HfS2Se2Te2Zr2 in No. 8 by MACE-MPA-0 (machine-learned potential) (remark: doubtful: it includes the strain energy of another functional's geometry) → enthalpy of mixing ΔH_mix from the Cm end members HfZr2S2Se4 and HfZr2S2Te4 0.744 meV per atom
HfZr2S2Te3Se in Cm by HSE06+D3(BJ) (remark: doubtful: it includes the strain energy of another functional's geometry) → enthalpy of mixing ΔH_mix from the Cm end members HfZr2S2Se4 and HfZr2S2Te4 8.203 meV per atom
HfS2Se3TeZr2 in No. 8 by optB88-vdW (remark: doubtful: it includes the strain energy of another functional's geometry) → enthalpy of mixing ΔH_mix from the Cm end members HfZr2S2Se4 and HfZr2S2Te4 2.846 meV per atom